Crystal  Symmetry  Case  Method  Result
Sr6Pt2Pd  P-31m  (11-20) surface, 11.0 Å film  r2SCAN  N(E) within ~0.2 eV of EF 0.606 states/eV per atom
orthorhombic CoLa4Sb2  Cmmm  -  HSE06  ΔHf -0.74 eV per atom